When tetragonal Sr8RuIr3O16 (space group #82) is calculated with r2SCAN, the calculated band gap is 0.0 eV.